DFT results

1. LaY in R-3m, at p = 4 GPa: RPBE (remark: doubtful: it includes the strain energy of another functional's geometry) enthalpy relative to the P-6m2 phase -44.98 meV atom⁻¹
2. LiInO2 in P-6m2, 4 GPa, relaxed from P3m1: PBE enthalpy relative to the P-6m2 phase 0.020 meV atom⁻¹